DFT results

r2SCAN run on Ta₄NbSi₃ in I4/mcm, no. 140 finished: formation energy per atom = -0.6 eV/atom
r2SCAN run on Ba₇PbGa₃₂O₅₆ in C2, no. 5 finished: formation energy per atom = -2.2 eV/atom
r2SCAN+rVV10 run on CaLa₂SnN in P4/mmm, no. 123 finished: formation energy per atom = -1.2 eV/atom
r2SCANh run on orthorhombic MgGeN2 in Pna21 finished: formation energy per atom = -0.7 eV/atom